amorphous InGaZnO4, O atom (bonded to 2 In and 1 Ga; 3.96 Å from the defect) at an O vacancy holding one H (charge -1; as H on metal; the missing O was bonded to 2 Ga and 1 Zn; nearest metals Ga at 1.9 Å, Zn at 2.1 Å, Ga at 2.7 Å, Ga at 3.1 Å and Zn at 3.4 Å) by LAK on r2SCAN geometries (remark: such values missed their lab check; a learned potential made the glass; it may ionize in a larger cell; metals trap two of the electrons, and in HSE06 such forms are almost never as stable as charge +1) => oxygen-17 quadrupolar coupling C_Q 3.69 MHz
AlN(0001) surface terminated by NH2 on three quarters of the top Al and by NH3 on the remaining quarter, reaction N-H* + Ru(C6H6)(chd) → N-Ru(C6H6)(chd·H)* (Ru(C6H6)(chd) = (benzene)(1,3-cyclohexadiene)ruthenium), 1.00 nm² cell, gas at 10 Pa by transition-state theory on ωB97M-V//r2SCAN+rVV10 (remark: r2SCAN+rVV10 missed its lab check on sticking probabilities; a lower path may exist; includes a surface proton's move; the polar slab has an unscreened field; the product can fall back, so it assumes a further step that takes 1 s) => log₁₀ of the net reaction rate per surface site (s⁻¹) at 150 °C, side reactions ignored -24.8, log₁₀ of the net reaction rate per surface site (s⁻¹) at 250 °C, side reactions ignored -22.7, log₁₀ of the net reaction rate per surface site (s⁻¹) at 350 °C, side reactions ignored -21.5, log₁₀ of the net reaction rate per surface site (s⁻¹) at 450 °C, side reactions ignored -20.6
antipolar orthorhombic Pbca HfO2, clamped to the polar phase's (001) plane at +2% biaxial strain, in its own lowest orientation by r2SCAN+rVV10 (remark: not checked against measurements) => calculated electronic band gap 4.8 eV
isolated Au adatom on free-standing graphene containing a Stone-Wales defect, where it lands by r2SCAN+rVV10 (remark: this method missed its lab check; the atom heals the defect) => atom-to-midplane distance of the sheet 2.43 angstrom
reaction Ni(acac)2* + H* → Ni(acac)* + Hacac* on Ni/Si-terminated NiSi(111), Hacac: acetylacetone (enol), acac: acetylacetonate by r2SCAN+rVV10//rev-vdW-DF2 (remark: this method puts whole depositions too far uphill; an adsorbed state has a lower form, perhaps behind a barrier) => surface reaction energy ΔE, each adsorbate in its own cell -1.61 eV
intralayer interstitial Ga_i in unsupported monolayer GaTe by rev-vdW-DF2 (remark: such values missed their lab check) => (1+/1-) transition level above the valence band 1.02 eV, (1+/1-) transition level below the conduction band 0.43 eV, vacuum-aligned ε(+1/-1) -4.47 eV
the reaction NiCp(NO)(g) + 4 Al(CH3)3(g) → NiAl3(s) + AlCp(g) + HCN(g) + CO(g) + 5/2 H2(g) + 10 CH3(g) by RPBE//rev-vdW-DF2 (remark: this method missed its lab check, putting depositions too far uphill) => ΔEel for the reaction 17.26 eV, Gibbs reaction energy at 200 °C, all gases at 1 bar each 9.49 eV, Gibbs reaction energy at 300 °C, all gases at 1 bar each 8.16 eV, Gibbs reaction energy at 400 °C, all gases at 1 bar each 6.84 eV
gas-phase reaction SiCl(NH3)⁻ (weakly bound complex) → Si(NH3) + Cl⁻ by ωB97M-V//ωB97X-D3(BJ) (remark: not checked against measurements) => reaction energy for dissociation at 0 K 1.32 eV
the reaction CH2CCHC* → CHCCHC* + H* on Co(0001) by rev-vdW-DF2 (remark: this method missed its lab check) => intrinsic activation energy of the surface step, from the adsorbed reactant 0.40 eV
the gas-phase reaction Si(NHEt)(OMe)3 → Si(NH2)(OMe)3 + C2H4 by transition-state theory on ωB97M(2)//PBE0-D3(BJ) (remark: not checked against measurements) => log10 of the HPL rate constant k∞ in s⁻¹ at 200 °C -20.4, log10 of the HPL rate constant k∞ in s⁻¹ at 300 °C -14.5, log10 of the HPL rate constant k∞ in s⁻¹ at 400 °C -10.4
gas-phase reaction Li(C5Me5) → Li + C5Me5 by r2SCAN-D4//PBE0-D3(BJ) (remark: not checked against measurements) => bond dissociation enthalpy, ΔH_298 281.5 kJ/mol
V_O in Pt(111)/a-SiO2/Pt(111), 8.5 Å from the electrode's outer plane at interface 1, in the amorphous SiO2, at a site bonded to 2 Si, 9.9×10¹³ per cm² by LAK (remark: one site in one model; run without spin) => equilibrium defect charge state at the electrode's Fermi level 0.00 e, Bader electron transfer from the defect to the electrode -0.05
I⁻ formation via the gas-phase ion-pair process LuI + e → I⁻ + Lu⁺ + e by ωB97M-V//ωB97X-D3(BJ) (remark: not checked against measurements) => thermochemical threshold at 0 K 6.28 eV
As(NMe2)3 adsorbed on bare Cu(111), coverage 1.14 per nm², intact by rev-vdW-DF2 (remark: the same calculation in r2SCAN+rVV10 missed its lab check) => electronic adsorption energy ΔE_ads, exothermic negative -1.23 eV
NiAl(110) at a terrace Br density of 1.1 per nm², etch step *NiBr + *Br → NiBr2(g) (the Ni is an adatom, and takes Br from the terrace), 0.92 nm² cell by rev-vdW-DF2//r2SCAN+rVV10 (remark: not checked against measurements) => surface reaction energy before product desorption -0.01 eV, ΔEr to the lowest-energy adsorbed product found -0.15 eV
O vacancy near the SiO2/Si0.75Ge0.25(001) interface, with Si0.75Ge0.25 strained to Si, 1.8 Å into the amorphous SiO2 from interface 1 by HSE06 (remark: one site in one model; shallow levels aren't counted) => defect charge q stable over the whole Si0.75Ge0.25 bandgap 0.00 e